DFT results

Q: What does DFT-r2SCAN give for Hf2MoCo (P4/mmm)?
A: The Im ε_inter at ħω = 3 eV is 18 and the Im ε_inter at ħω = 5 eV is 13.

Task: estimate the r²SCAN+rVV10 result for Ag5Cl7 (P-1).
Answer: average Bader volume per Ag atom 18.0 Å³ and average Bader volume per Cl atom 24.1 Å³